DFT results

low-density amorphous structure of InGaZnO$_4$ at 5.24 grams per cubic centimetre, Zn atom (neighbours O at 1.92, 2.03 and 2.24 Å; H at 1.67 Å; nearest metal Zn at 2.88 Å; 1.67 Å from the defect) at an O vacancy holding one H (charge -1; as H on metal; the missing O was bonded to 2 In and 2 Zn; nearest metals In at 1.5 Å, In at 2.1 Å, Zn at 2.5 Å, Zn at 2.6 Å and Ga at 3.9 Å)
functional: LAK on r2SCAN geometries
remark: such values missed their lab check; a learned potential made the glass; metals trap two of the electrons, and in HSE06 such forms are almost never as stable as charge +1
C_Q(⁶⁷Zn): 24.7 MHz
electric field gradient asymmetry parameter: 0.35

MoCl$_4$* + BH$_2$* → MoCl$_3$* + BH$_2$Cl* on Mo(321)
functional: rev-vdW-DF2
remark: this method missed its lab check; the barrier may be too low, as DFT didn't follow the whole path; a much lower path may exist; only an estimate, as no saddle converged; a reactant or product has no intact minimum
activation energy relative to the separately adsorbed reactants: 2.00 eV

amorphous Ga-Zn-O with Ga:Zn = 1:5, O atom (neighbours Ga at 1.85 Å (which has 3 O), Zn at 1.97 Å (4 O), Zn at 2.03 Å (4 O), Zn at 2.20 Å (5 O); 2.97 Å from the defect) at an O vacancy (charge +1; the missing O was bonded to 1 Ga and 3 Zn; nearest metals Ga at 1.5 Å, Zn at 1.9 Å, Zn at 2.2 Å, Zn at 2.3 Å and Zn at 3.4 Å)
functional: LAK on r2SCAN geometries
remark: not checked against measurements; a learned potential made the glass; this form is never the stable one in HSE06
¹⁷O isotropic hyperfine coupling constant: -27.5 MHz
¹⁷O hyperfine principal value (smallest in magnitude): -13.4 MHz
¹⁷O hyperfine tensor eigenvalue of second-largest magnitude: -13.8 MHz
¹⁷O HFC tensor principal value of greatest magnitude: -55.4 MHz

native-oxide model for ruthenium consisting of a disordered RuO$_2$ layer on Ru(0001) with 3.8 OH per square nanometre, MoCl5 adsorbed on a full inhibitor layer of bis(dimethylamino)dimethylsilane (bound by SiMe2(NMe2)2 + H* → SiC4H12N* + C2H7N; 1.9 per nm²), less one molecule per cell,, 1.57 nm² cell
functional: transition-state theory on r2SCAN+rVV10
remark: not checked against measurements; its electronic state is in doubt; one patch of a glass that a learned potential made; with estimated vibrations
activation energy of non-dissociative desorption at 400 °C (Arrhenius): 3.21 eV
log₁₀ of the Arrhenius prefactor for desorption of the intact molecule, in s⁻¹, at 400 °C: 19.0
decadic logarithm of the molecular desorption rate constant in s⁻¹ at 250 °C: -11.9
decadic logarithm of the molecular desorption rate constant in s⁻¹ at 400 °C: -5.0
decadic logarithm of the molecular desorption rate constant in s⁻¹ at 550 °C: -0.6

glassy AlOF, reaction Al* + 3 F* + SiCl4(g) → Al vacancy + AlF2Cl(g) + SiFCl3(g) at a top Al atom (originally bonded to 4 F and 2 O), in a rebuilt form of the surface, 1.39 nm² cell
functional: ωB97M-V//r2SCAN+rVV10
remark: r2SCAN+rVV10 missed its lab check on which materials etch; one site of one small amorphous model
energy change of the overall reaction per etched atom: 5.09 eV

transition state of the gas-phase ligand metathesis of GeCl$_4$ with SiH(CH$_3$)$_3$ yielding GeHCl$_3$ and SiCl(CH$_3$)$_3$, singlet path
functional: ωB97X-D3(BJ)
imaginary-mode wavenumber (magnitude): 204 cm-1
length of the extra germanium-silicon bond connecting the two reaction partners: 3.08 Å
MBO of the extra Ge–Si bond between the two reactants: 0.14
net Hirshfeld charge on the first reactant moiety: -0.24 e

single O$_2$ molecule in an interstitial position in amorphous Ga$_2$O$_3$, at a site beside a void where it rests at charge 0 as a triplet O2 molecule, with O bonded to no metal, and O bonded to no metal
functional: DFT-r2SCAN
remark: a learned potential made the glass; not checked against measurements, and a related check on crystals missed; one site in one model
effective correlation energy U: -0.62 eV

rhombohedral MoS$_2$, phosphorus at an interstitial site
functional: r2SCAN+rVV10 with HSE06 band edges
remark: a lower state may be missing; such peaks were too low in GaN
PL peak position for radiative electron capture by the 0 charge state: 1.05 eV

gas-phase dissociation PhPO3H2⁻ → C6H6O2P (SMILES O=[P](O)c1ccccc1) + OH⁻, parent molecule: phenylphosphonic acid
functional: ωB97M-V//ωB97X-D3(BJ)
remark: not checked against measurements; the ion is at best metastable
ΔE$_{diss}$(0 K): 3.30 eV

dissociative electron capture by gaseous BH(NH$_3$) to form atomic hydrogen and B(NH$_3$)⁻ (a loose cluster of fragments)
functional: PBE0-D3(BJ)//ωB97X-D3(BJ)
remark: not checked against measurements; a ground state's spin is unsure
reaction threshold energy from thermochemistry at 0 K: 0.02 eV

aqueous oxidation of the Si-H bond of Si-H on the dimer of a nine-atom cage cut from Si(100) and capped with H (a cluster model of silicon) by peracetic acid, 3 further explicit waters, etchant at 1 mol/L, one-step oxidation
functional: ωB97M-V/C-PCM//B3LYP-D4
remark: this method missed its lab check
relative Gibbs energy of the pre-reactive complex (25 °C, separated reactants as zero): 32.6 kJ/mol
ΔG$_{PC}$ relative to isolated reactants (T = 25 °C): -379.2 kJ/mol

amorphous Si3N4, reaction Si-N + H2S → Si-SH + H-N of one molecule with one Si-N bond, at one 1.81 Å bond picked as typical, with the attacked Si bonded to 4 N, and the leaving N to 3 Si at angles of 114° and 125° to the bond
functional: PBE0-D3(BJ) on r2SCAN+rVV10 geometries
remark: the same calculation in r2SCAN+rVV10 missed its lab check on reaction energies; a learned potential made the glass; other bonds change too
product-state energy with the free molecule plus empty glass as the zero of energy (negative = more stable): 3.24 eV

4H-SiC (P63mc) with Sn on 6.25% of the Si sites (3.0×10²¹ cm⁻³), periodic array of neutral dopants, site beside 4 C (hexagonal), at the undoped r2SCAN lattice, site symmetry 3m, no spin-orbit coupling
functional: HSE06 on r2SCAN geometries
remark: this method missed its lab check; another form is close in energy, and other methods may prefer it; other states lie between the host-like edges
calculated doped-minus-undoped band gap difference using the host-like band edges: -0.064 eV

dried amorphous SiO2, with strained, exposed Si and 1.4 free OH per nm², O atom (bonded to C, and to Si of the surface) of intact adsorbed acetone, coverage 0.69 per nm²
functional: r2SCAN ΔSCF on r2SCAN+rVV10 geometries
remark: its lab check passed, but had no case like this; one small patch, and a learned potential made the glass; the surface is metastable, as it has a lower form; at best metastable, as a reacted form is lower; less sure, as electrons probably drifted into a level that the hole pulls down
O 1s core ionization energy (relative to the vacuum level of the surface with no adsorbate, calibrated using one experimental peak): 540.33 eV
O 1s chemical shift referenced to the substrate's own O 1s line: 2.16 eV
final-state (screening) contribution to the O 1s binding energy shift from the substrate line: -0.20 eV

freestanding Hf$_{0.5}$Zr$_{0.5}$O$_2$ membrane with (101) faces and 6 cation layers, derived from the polar oIII polymorph (Pca2_1), polar axis c, Hf and Zr in alternate planes, with 1 × (OH⁻ added on the positive face and H⁺ added on the negative face) per 37 Å² cell
functional: HSE06 on r2SCAN+rVV10 geometries
remark: this method missed its lab check; sensitive to the arrangement of H; the k-mesh can miss a band edge
depth of the bulk valence band maximum below the vacuum level of the positive polar face: 6.99 eV
ionization energy from the bulk VBM at the negative polar surface: 6.90 eV

gas-phase reaction SeI → Se + I
functional: a collision-limit estimate on r2SCAN-D4//PBE0-D3(BJ)
remark: not checked against measurements; spin-orbit coupling is treated only roughly
log₁₀ of the upper-bound high-pressure-limit rate coefficient in s⁻¹ at 200 °C: -7.9
log₁₀ of the upper-bound high-pressure-limit rate coefficient in s⁻¹ at 300 °C: -4.0
log₁₀ of the upper-bound high-pressure-limit rate coefficient in s⁻¹ at 400 °C: -1.2

gas-phase reaction NbF5 + H2O → NbF4(OH) + HF
functional: CCSD(T)//PBE0-D3(BJ)
remark: not checked against measurements
reaction enthalpy change, ΔH$_{rxn}$ (298 K): 20.7 kJ/mol

interstitial H near the interface of GeO2 on Ge(001), 1.7 Å into the amorphous GeO2 from interface 1, bonded to 1 O at charge +1, bonded to 1 H at charge -1
functional: DFT-HSE06
remark: one site in one model; the H stays a proton, with its electrons on the stack's own atoms; this method missed its lab check
one third of the trace of the 73Ge hyperfine tensor A, atom with the most spin, charge state 0: -376.1 MHz

N absorbed interstitially just under the (0001) surface of Ru, 1.7 N atoms/nm², most stable site 2.15 to 4.3 Å deep
functional: r2SCAN+rVV10 on rescaled rev-vdW-DF2 geometries
remark: the same calculation in rev-vdW-DF2 missed its lab check on pure metals
nitrogen absorption energy (gas reference: NH$_3$ minus 3/2 H$_2$, negative for exothermic uptake): 2.90 eV
energy relative to adsorbed N: 3.23 eV

fluorite CaF$_2$, interstitial fluorine adjacent to a vacant calcium site, charge -1, atom: Ca with 8 F at 2.22 to 2.74 Å, 3.7 Å from the defect
functional: DFT-r2SCAN
ground-state q$_{Bader}$(Ca): 1.68 e
Ca Bader charge variation ΔQ with respect to the perfect lattice: -0.01 e

reaction Al(EtCp)I2* → Al(EtCp)I* + I* on Al/Ir-terminated IrAl(110)
functional: r2SCAN+rVV10//rev-vdW-DF2
remark: the same calculation in rev-vdW-DF2 missed its lab check; the barrier may be too low, as DFT didn't follow the whole path; the barrier may be far too high, as the path may not begin at the reactant's lowest pose
barrier height from the adsorbed reactant to the transition state: 0.64 eV
apparent activation barrier, referenced to the gas-phase reactant: -3.49 eV

gas-phase dissociative electron attachment e⁻ + GeMe(OMe)2 → Ge(OMe)2⁻ + CH3
functional: ωB97M-V//ωB97X-D3(BJ)
remark: not checked against measurements
reaction threshold energy from thermochemistry at 0 K: 0.72 eV

4-layer stack of BN in Ab Ca Ac Cb stacking, sites lettered from the bottom, anions in capitals
functional: rev-vdW-DF2 with spin-orbit coupling
remark: not checked against measurements
site-averaged electrostatic potential difference φ_2 − φ_1 (layers indexed bottom to top): -105.1 mV
site-averaged electrostatic potential difference φ_3 − φ_2 (layers indexed bottom to top): 0.0 mV
site-averaged electrostatic potential difference φ_4 − φ_3 (layers indexed bottom to top): 105.1 mV

midpoint geometry between the AbA-BcB and AbA-CaC stacking orders of R-type bilayer WS$_2$, sites lettered from the bottom, anions in capitals, in an applied vertical field D/ε0, positive upward, atoms held fixed
functional: rev-vdW-DF2
remark: not checked against measurements
energy relative to AbA BcB stacking at -2 V/nm: 15.91 meV per unit cell
energy relative to AbA BcB stacking at -1 V/nm: 15.63 meV per unit cell
energy relative to AbA BcB stacking at -0.4 V/nm: 15.45 meV per unit cell
energy relative to AbA BcB stacking at 0 V/nm: 15.34 meV per unit cell
energy relative to AbA BcB stacking at 0.4 V/nm: 15.22 meV per unit cell
energy relative to AbA BcB stacking at 1 V/nm: 15.04 meV per unit cell

reaction Rh(acac)(CO)2* → Rh(acac)(CO)* + CO* on Rh(111) precovered with 6.4 CH3 per nm², 1.57 nm² cell, acac: acetylacetonate
functional: r2SCAN+rVV10//rev-vdW-DF2
remark: the same calculation in rev-vdW-DF2 missed its lab check on clean surfaces' barriers; the slab's lower magnetic state isn't used
barrier height from the adsorbed reactant to the transition state: 0.21 eV
apparent activation barrier, referenced to the gas-phase reactant: -2.70 eV
ΔE$_{TS}$ relative to the clean surface (gas-phase reference for both): 1.02 eV

HCHO adsorbed on Sc/Si-terminated ScSi(010) (axes c < a < b)
functional: detailed balance with unit sticking on r2SCAN+rVV10//rev-vdW-DF2
remark: the same calculation in rev-vdW-DF2 missed its lab check on binding energies
base-10 logarithm of the desorption rate constant in s⁻¹ at 200 °C: -7.3
base-10 logarithm of the desorption rate constant in s⁻¹ at 300 °C: -3.1
base-10 logarithm of the desorption rate constant in s⁻¹ at 400 °C: -0.2

gaseous Fe(CO)4(CNMe), name: tetracarbonyl(methyl isocyanide)iron
functional: B2GP-PLYP-D3(BJ)//ωB97X-D3(BJ)
remark: not checked against measurements; spin-contaminated
anion vertical detachment energy (anion consists of loosely bound fragments): 2.89 eV

bare Al(111), reaction SiMe3* → SiMe2* + Me* (further dissociation; following SiMe3(NMe2) → SiMe3* + NMe2*; the grafted Si is bonded to one Al of the surface), 1.10 nm² cell
functional: r2SCAN+rVV10
remark: not checked against measurements; the initial surface has a lower form
E$_{rxn}$: 0.04 eV

clean platinum (111) surface, reaction MoCl5 → MoCl4* + Cl* at a full inhibitor layer of ethanol (bound by EtOH → C2H5O* + ½ H2; 4.2 per nm²), 1.67 nm² cell, gas at 10 Pa
functional: transition-state theory on rev-vdW-DF2//r2SCAN+rVV10
remark: not checked against measurements; from a constrained structure, not a true saddle; the product can fall back, so it assumes a further step that takes 1 s; the reference layer relaxed to a lower form; with estimated vibrations
log₁₀ of the net reaction rate per surface site (s⁻¹) at 250 °C, side reactions ignored: -7.7
log₁₀ of the net reaction rate per surface site (s⁻¹) at 400 °C, side reactions ignored: -9.0
log₁₀ of the net reaction rate per surface site (s⁻¹) at 550 °C, side reactions ignored: -9.8

a-Al$_2$O$_3$ with an OH site density of 7.2 sites/nm², reaction AcOH → OAc* + H* (by O-H scission; AcOH = acetic acid), 1.11 nm² cell, gas at 10 Pa
functional: transition-state theory on r2SCAN+rVV10
remark: this method missed its lab check on sticking probabilities; includes a surface proton's move; one patch of a glass that a learned potential made; the product can fall back, so it assumes a further step that takes 1 s; the slab has a lower form
log₁₀ of the net reaction rate per surface site (s⁻¹) at 150 °C, side reactions ignored: -0.1
log₁₀ of the net reaction rate per surface site (s⁻¹) at 250 °C, side reactions ignored: -0.2
log₁₀ of the net reaction rate per surface site (s⁻¹) at 350 °C, side reactions ignored: -2.1
log₁₀ of the net reaction rate per surface site (s⁻¹) at 450 °C, side reactions ignored: -3.6

Si0.5Ge0.5(100)-(2×1), with one H on each dimer atom, etch step (*Ge)2(*GeH)SiH + F2(g) → (*Ge)(*GeH)SiHF + *GeF (F2 breaking the Si-Ge back bond), at the Si that starts bonded to H at 1.49, Ge at 2.38, Ge at 2.39 and Ge at 2.45 Å, whose 2.39 Å bond breaks, 1.22 nm² cell
functional: r2SCAN+rVV10
remark: one random arrangement of the alloy
outward dipole difference per cell, μ$_{final}$ − μ$_{initial}$, between the surfaces after and before the step, with any gaseous product desorbed: -0.20 e Å

diamond cubic Si, antimony–vacancy pair, charge -1, atom: Si with 3 Si at 2.34 to 2.39 Å and 1 Sb at 2.83 Å, 2.3 Å from the defect
functional: r2SCAN ΔSCF
remark: such values missed their lab check; the ground state's spin is unsure; one k-point can split like atoms by about 0.3 eV; the frozen core may make Si's shifts 10 to 20% too large
change in silicon 2p binding energy from its perfect-crystal value: -0.73 eV
Si 2p initial-state CLS vs. defect-free bulk: -0.41 eV
final-state relaxation contribution to the Si 2p BE shift from the perfect-lattice value: -0.32 eV